Computed values

zinc-blende ZnSe (F$\bar{4}$3m, no. 216), -1% biaxial strain parallel to (001); HSE06@PBE; calculated band gap: 2.38 eV [measured: ZnSe (F-43m): band gap = 2.7 eV (p-type)]
δ-titanium mononitride, uniaxially strained by +2% along [001]; MEAM (force field) (remark: without LO-TO splitting); maximum zone-center phonon frequency (no LO-TO splitting): 562 cm^-1